Simulation summary

Within B3LYP-D4/C-PCM with no outer waters, [VOCl(OH)3]²⁻ in aqueous solution (distorted trigonal bipyramidal, doublet) is found to have a V–Cl bond length of 2.520 angstrom, a V–O_oxo distance of 1.634 angstrom, a smallest V–O bond length to a hydroxido ligand of 1.924 angstrom and a V–OH bond length (max) of 1.935 angstrom. Within ωB97M-V/SMD//B3LYP-D4, the second transition state in the aqueous oxidation of the Si-Si bond of SiF3-SiH3 (a cluster model of silicon) by H2O2 (3 further explicit waters, etchant at 1 mol/L, multistep oxidation; at this point: H transfer) is found to have a Si-Si WBO (bond to leaving group) of 0.90, an IAO charge on the central Si atom of 1.64 e and a leaving Si atom charge (IAO) of 0.31 e. Within r²SCAN, an O atom (bonded to 1 In, 1 Ga and 1 Zn; 3.28 Å from the defect) at an O vacancy holding one H (charge +1; as H on metal; the missing O was bonded to 3 In and 1 Ga; nearest metals Ga at 1.8 Å, In at 2.4 Å, In at 2.5 Å, In at 2.5 Å and Ga at 3.6 Å) in amorphous oxide with a metal composition of In:Ga:Zn = 2:1:2 (remark: such values missed their lab check; a learned potential made the glass) is found to have a ¹⁷O quadrupolar coupling constant C_Q of 4.38 MHz and an electric field gradient asymmetry parameter of 0.13. Si–O bond cleavage in Si(OH)F2-OSiH3 (a cluster model of SiO2) by aqueous NH2OH attacking through its O atom (extra explicit waters: 3, etchant: 1 M, mechanism: associative) was studied in PBE0-D3(BJ)/SMD//B3LYP-D4 (remark: this method missed its lab check), where its effective activation Gibbs energy at 25 °C (maximum rise above the lowest preceding minimum, reactants and off-path minima included) equals 65.7 kJ/mol and its log10 of the Eyring rate constant per bond (s⁻¹) at 25 °C and 1 M etchant equals 1.3. A Si atom (in Cl4HOSi2; bonded to O, Cl and Si, and to O of the surface) of the adsorbed product of the step O-Si(SiCl3)Cl2* + H2O → O-Si(SiCl3)Cl(OH)* + HCl (earlier: Si2Cl6 binds at O-H and loses Cl as HCl; SiCl3 = trichlorosilyl) on a-InGaZnO4 with OH coverage of 6.9 nm⁻² (areal coverage of 0.86 per square nanometer) was studied in HSE06 ΔSCF on r2SCAN+rVV10 geometries (remark: its lab check passed, but had no case like this; one small patch, and a learned potential made the glass; the surface is metastable, as it has a lower form; the product may have lower forms), where its E_B(Si 2p3/2) (adsorbate-free surface E_vac = 0, calibrated to one experimental line) equals 106.91 eV. gaseous CrF (name: chromium monofluoride) was studied in ωB97M-V//ωB97X-D3(BJ), where its Cr 4s character of the orbital vacated on vertical ionization equals 59 %, its Cr 3d character of the orbital vacated on vertical ionization equals 33 %, its hole-orbital weight outside the occupied free-atom shells (vertical ionization) equals 6 % and its rms radius of the hole orbital for vertical ionization equals 1.6 angstrom. V_O at the 180° domain wall parallel to (010) in the polar orthorhombic Pca2₁ phase of HfO2 (tetragonal mode in antiphase across the wall, in-register polar layers (Pbca-like), 0 charge state, defect position (0.25, 0.75, 0.25) in nonpolar parent cell units, O site of coordination number 3, one defect every 53 Å² of wall, wall motion via oxygen crossing the cation layer) was studied in r2SCAN+rVV10 (remark: not checked against measurements), where its activation energy for the domain wall to step through the defect (easier direction) equals 0.728 eV, its E_a for the wall step through the defect, harder direction equals 0.788 eV, its overall barrier to wall passage through the defect, lower-barrier direction equals 0.876 eV, its overall energy barrier for the domain wall to pass the defect, harder direction equals 0.890 eV and its total barrier to moving the same area of domain wall with no defect present equals 0.826 eV. Within r2SCAN+rVV10, the polar Pca2₁ phase of HfO2 with 18.8 cat.% Ce (σ = 0, Hf26Ce6O64 SQS (one configuration), homogeneous P reversal through Pbcm, O anions traversing the metal planes) (remark: not checked against measurements) is found to have a barrier height for polarization switching of 145.1 meV per formula unit, a ΔE between final and initial polarization states, E_final − E_initial, with dopants kept on their original sites of 1.1 meV per formula unit and a half the switched polarization along c of 73.0 μC cm⁻². the reaction Ta(NH)I* + H* → Ta(NH)* + HI* on N-terminated ε-TaN(10-11) was studied in harmonic transition-state theory on RPBE//rev-vdW-DF2 (remark: only an estimate, as no saddle converged), where its common logarithm of the rate constant of the forward reaction in s⁻¹ per site, at 200 °C and unit coverages equals -16.3, its common logarithm of the rate constant of the forward reaction in s⁻¹ per site, at 300 °C and unit coverages equals -11.0 and its common logarithm of the rate constant of the forward reaction in s⁻¹ per site, at 400 °C and unit coverages equals -7.2. Within PBE0-D3(BJ)//ωB97X-D3(BJ), gaseous GeHI3 (name: triiodogermane) (remark: not checked against measurements) is found to have an AIE (cation rearranges) of 9.02 eV and an EA (adiabatic) of 2.20 eV. Within r2SCAN+rVV10, Si0.5Ge0.5(100), with OH on each dimer's Si and H on its Ge, on alternate sides of the row, after replacing 3.3 OH per nm² by Cl (cell area 1.23 nm²) (remark: one random arrangement of the alloy; this method missed its lab check on level shifts) is found to have a highest occupied energy level in the top half of the slab with respect to vacuum of -5.68 eV and a conduction band minimum of the slab's upper half relative to vacuum of -4.28 eV. Within ωB97M-V//ωB97X-D3(BJ), gaseous AlMe3(NHMe2) (name: (dimethylamine)trimethylaluminium) is found to have a C 2p character of the orbital vacated on vertical ionization of 77 %, an Al 3p character of the orbital vacated on vertical ionization of 9 %, a H 1s character of the orbital vacated on vertical ionization of 6 %, a C 2s character of the orbital vacated on vertical ionization of 6 % and an rms radius of the hole orbital for vertical ionization of 1.9 angstrom. The etch step (*O)3SiF + SF4(g) → (*O)2SiF2 + *OSF3 (SF4 breaking the Si-O back bond) on amorphous SiO2 with a surface OH concentration of 4.1 × 10¹⁴ cm⁻² (at the silicon atom that originally has one 1.58 Å Si-F bond and 1.60, 1.61 and 1.63 Å Si-O bonds, losing the 1.60 Å bond, 1.45 nm² per cell) was studied in transition-state theory on RPBE//r2SCAN+rVV10 (remark: r2SCAN+rVV10 missed its lab check on barriers; one patch of a glass that a learned potential made; one site of one small amorphous model; the reference surface relaxed to a lower form; the surface is metastable, as it has a lower form), where its log10 of the forward rate per vacant site (s⁻¹) from the gas at a reactant partial pressure of 1 Torr and 25 °C equals -21.8, its log10 of the forward rate per vacant site (s⁻¹) from the gas at a reactant partial pressure of 1 Torr and 250 °C equals -12.2 and its log10 of the forward rate per vacant site (s⁻¹) from the gas at a reactant partial pressure of 1 Torr and 600 °C equals -6.9. A surface Ru atom (bonded to 6 Al and 4 Ru; level with the surface's top heavy atom; one of 8 alike) of RuAl(110) (clean surface) was studied in PBEsol ΔSCF on r2SCAN+rVV10 geometries (remark: its lab check passed, but had no case like this), where its ΔE_B(Ru 3d5/2) relative to the substrate line equals -0.12 eV. The reaction SiCl4(g) → SiCl3* + Cl* (dissociative adsorption) at two neighbouring atoms of a step's edge (bare Si and bare Si) on otherwise hydrogen-covered (000-1) face of 4H-SiC with bilayer steps (surface supercell of 2.62 nm²) was studied in transition-state theory on RPBE//r2SCAN+rVV10 (remark: r2SCAN+rVV10 missed its lab check on barriers; a spin crossing wasn't calculated; a structure isn't fully relaxed; its electronic state is in doubt), where its log10 of the rate in s⁻¹ per unoccupied site for gas-phase reactant at 1 Torr crossing the barrier at 1100 °C equals -0.6, its log10 of the rate in s⁻¹ per unoccupied site for gas-phase reactant at 1 Torr crossing the barrier at 1350 °C equals 0.0 and its log10 of the rate in s⁻¹ per unoccupied site for gas-phase reactant at 1 Torr crossing the barrier at 1600 °C equals 0.4. Within rev-vdW-DF2, one F atom filling a single Ti vacancy 1.8 Å beneath the Si-terminated (111) facet of TiSi2 (C54) (c > b > a cell setting, F does not stay on the site when relaxed) (remark: this method missed its lab check on pure metals; the clean surface is partly reconstructed; metastable, as the impurity lies lower away from the site) is found to have a formation energy of substitutional F on the Ti site relative to HF(g) − 1/2 H2(g) and Ti(s) of 2.74 eV and an impurity segregation energy, E(this site) − E(same site type 4.7 Å deep) of -1.57 eV. Within r2SCAN+rVV10, the band of the symmetric Ge-H stretch of GeH3 bonded to Ge (2 modes per cell) at the reacting site after the step Ge2H6(g) → GeH3* + GeH3* (at the two atoms of one dimer (bare Ge and bare Ge)) on otherwise H-covered Si(001)-2×1 (2.4 nm² cell) (remark: the product may have lower forms) is found to have a mean bond length ⟨r⟩ of the stretching bonds of 1.529 angstrom and a Cartesian interatomic force constant along the bond of 15.7 eV/Å². Within r2SCAN+rVV10, a single Cl atom on β-phase Si3N4(0001) with surface densities of 6.0 nm⁻² NH2 and 6.0 nm⁻² NH (surface concentration 0.67E14 cm-2) (remark: a self-trapped state could be lower; the gap nearly closes, so it's sensitive to the cell and method) is found to have a ΔE_c,nl on adsorption (nonlocal dispersion term) of -0.13 eV, a ΔZPE_ads of 0.02 eV and a highest adsorbate harmonic frequency of 141 cm⁻¹. SiBr4* → SiBr3* + Br* on Mo(111) was studied in harmonic transition-state theory on RPBE//rev-vdW-DF2 (remark: it probably has a faster way to split; no saddle, as the path falls straight to the products; a reactant or product has no intact minimum; further bonds break past the saddle), where its log10 of the reverse rate constant in s⁻¹ at 300 °C, per site at unit coverages equals 2.9. Within scalar-relativistic r2SCAN, an isolated pair of neutral Ar and Mo atoms (lowest electronic state found, spin-unrestricted) is found to have a net number of unpaired spins at a separation of 3.25 Å of 6 and a net number of unpaired spins at a separation of 3.5 Å of 6. Within HSE06 on r2SCAN geometries, an O atom (bonded to 1 In, 1 Ga and 1 Zn at 1.83 to 2.30 Å) in amorphous oxide with a metal composition of In:Ga:Zn = 3:1:2 (quenched sample no. 6, free of defects) (remark: such values missed their lab check; a learned potential made the glass) is found to have a ¹⁷O quadrupolar coupling constant C_Q of 2.83 MHz. Within r2SCAN+rVV10//rev-vdW-DF2, the reaction CHCC(C)CC* → CCCC* + CHC* on Ru(10-11) (remark: not checked against measurements) is found to have a ΔE of reaction with adsorbates at infinite separation of -0.46 eV. Within rev-vdW-DF2//r2SCAN+rVV10, the reaction EtOH → OEt* + H* (by O-H scission; EtOH = ethanol) on amorphous WO3 with 4.1 OH/nm² (model of the native oxide on W) (supercell area of 1.46 nm²) (remark: not checked against measurements; one patch of a glass that a learned potential made) is found to have a reaction energy from the separated reactants to the adsorbed products of -0.58 eV. Within LAK + Boltzmann transport with a constant mean free path, Li2PdGa (F-43m) (r2SCAN-relaxed structure) (remark: not checked against measurements) is found to have an orbital magnetoresistance with the field perpendicular to the current (three-axis average, field × mean free path = 100 T nm) of 0.40 %, an orbital magnetoresistance with the field perpendicular to the current (three-axis average, field × mean free path = 1000 T nm) of 17 %, a longitudinal orbital magnetoresistance Δρ/ρ at Bℓ = 100 T nm, averaged over three axes of 0.17 % and a longitudinal orbital magnetoresistance Δρ/ρ at Bℓ = 1000 T nm, averaged over three axes of 6.0 %. the gas-phase reaction RhCp(CO)2 → Rh(CO)2 + Cp was studied in ωB97M-V//PBE0-D3(BJ) (remark: not checked against measurements; unsure, as CCSD(T) disagrees), where its bond dissociation enthalpy, ΔH_298 equals 368.8 kJ/mol, its ΔG (298 K, 1 bar) equals 308 kJ/mol, its ΔG (500 K, 1 bar) equals 265 kJ/mol and its ΔG (700 K, 1 bar) equals 224 kJ/mol. Within DD-PBE0, N on O's site in amorphous Ga-Zn oxide (Ga:Zn = 1:5) (at an O site originally bonded to Ga at 1.84 Å, Zn at 1.96 Å, Zn at 2.06 Å, Zn at 2.15 Å, Fermi level at the conduction band minimum, against ½N2 and ½O2) (remark: a learned potential made the glass; not checked against measurements, and a related check on crystals missed; a single hole may be bound too weakly; one site in one model) is found to have a formation energy of the defect in the 0 charge state of 4.72 eV. Within harmonic transition-state theory on optB88-vdW//rev-vdW-DF2, CH3OH* → CH3* + OH* on Ni(111) (remark: the same calculation in rev-vdW-DF2 missed its lab check on barriers) is found to have a log10(k_1/s⁻¹), forward step, T = 200 °C of -3.6, a log10(k_1/s⁻¹), forward step, T = 300 °C of -0.7, a log10(k_1/s⁻¹), forward step, T = 400 °C of 1.3, a log10 of the reverse rate constant in s⁻¹ at 300 °C, per site at unit coverages of -6.0 and a log10 of the probability of reaction per surface impingement from the gas at 300 °C of -11.6. Within B2GP-PLYP-D3(BJ)//ωB97X-D3(BJ), ion-pair production in the gas phase (e + TiF4(NH3) → NH3⁺ + TiF4⁻ + e) (remark: not checked against measurements) is found to have a thermochemical threshold at 0 K of 9.19 eV. Within ωB97M-V/SMD//B3LYP-D4, the second transition state in the aqueous cleavage of the Nb-N bond of NbO(OH)2-NHNbO(OH)2 (a cluster model of the oxidised surface of a nitride of Nb) by HF with H3O⁺ (3 further explicit waters, etchant at 1 mol/L, its parts already together, a path on which the metal first binds the new group; at this point: Nb-N breaks) is found to have a WBI of the Nb–N bond to the leaving group of 0.04, an IAO charge on the central Nb atom of 1.92 e and a leaving N atom charge (IAO) of -0.91 e. Within TASK on r2SCAN geometries, 4H-SiC (P63mc) at a substitutional Te doping level of 3.8×10²⁰/cm³ (0.781% of Si lattice sites) (periodic supercell, dopant charge state q = 0, h site next to 4 C, undoped r2SCAN cell parameters, site point group 3m, SOC not included) (remark: not checked against measurements; another form is close in energy, and other methods may prefer it) is found to have an rms electron–impurity matrix element times supercell volume at momentum transfer 1.18 Å⁻¹, 0.00 eV from the band edge of 62 eV Å³. gaseous GaF3 (name: gallium trifluoride) was studied in r2SCAN-D4//ωB97X-D3(BJ) (remark: not checked against measurements), where its adiabatic ionisation energy equals 13.47 eV, its vertical first electron affinity equals 0.77 eV, its EA (adiabatic) equals 1.95 eV and its first VDE of the corresponding monoanion equals 3.24 eV. the aqueous-phase ligand substitution [Zn(H2O)6]²⁺ + C6H4O2²⁻ → [Zn(C6H4O2)(H2O)4] + 2 H2O (ligand, in any protonation state: catecholate) was studied in DLPNO-CCSD(T)/CBS//B3LYP-D4 plus ωB97M-V/SMD solvation with no outer waters (remark: the same calculation in ωB97M-V/SMD missed its lab check; the method's mean absolute error on like measurements is 9.5 log units), where its log K for binding at 25 °C equals 24.8.